DFT results

* CsRbO [F-43m]: LDA (remark: doubtful: it includes the strain energy of another functional's geometry) mixing energy relative to Rb2O and Cs2O in the Fm-3m structure 3.298 meV per atom